Simulation summary

With PBEsol, we obtain for the band of the O-H stretch of hydrogen-bonded OH bonded to Si (one mode per cell) at the reacting site before the step O-Ru(C5H5)* + H2O → O-Ru(OH)* + CpH (earlier: RuCp2 binds at O-H and loses Cp as CpH) on OH-terminated α-cristobalite SiO₂(101) with 4.9 single Si-OH groups per nm² (1.6 nm² per periodic cell) (remark: not checked against measurements; rough, from few k-points) an integrated IR absorption intensity per cell, summed over both in-plane polarisations of 1400 km/mol.